{"formula": "SnHg2Cl6", "sg": "P1", "xc": "r2SCAN+rVV10", "V/N [Å³ per atom]": 29.3}
{"formula": "CdNa2SiO4", "sg": "I-42m", "xc": "r2SCAN", "ρ [g/cm³]": 3.86, "decomposition energy ΔEd (compound minus competing phases) [meV per atom]": 45, "E_coh per atom [eV atom⁻¹]": 4.58}
{"formula": "ScKI3", "sg": "P63/mmc", "xc": "r2SCAN+rVV10", "enthalpy of formation [eV atom⁻¹]": -1.41}
{"formula": "Sn2Te3I4", "sg": "P-3m1", "xc": "r2SCAN", "effective hole mass mh* along the direction of largest mass [m₀]": 9.52, "separation ΔE between the top valence band and the next lower band at the hole band edge [eV]": 0.34, "minimum energy separation to the next conduction band for states near the CBM [eV]": 0.40, "minimum splitting between the top two valence bands near the VBM [eV]": 0.09, "mean in-plane me* (r²SCAN) [m₀]": 0.22}